Formula, Symmetry, System, Functional, Remark, Result
Hf2N2Se, Immm, -, HLE16, doubtful, CBM effective mass 0.50 m_e
Tl2MoO4, C2, -, HSE06, -, calculated largest energy gap near the Fermi level 4.480 eV; calculated E_LUMO − E_HOMO 4.480 eV
K2MoO3S, P-1, "Se_S center, substituted fraction x = 1/4", r²SCAN+D3(BJ), doubtful: it includes the strain energy of another functional's geometry, energy of substitution 0.50 eV
V11Fe, Immm, "(001) surface, 12.4 Å film", r2SCAN, -, E_surf 2.81 J/m²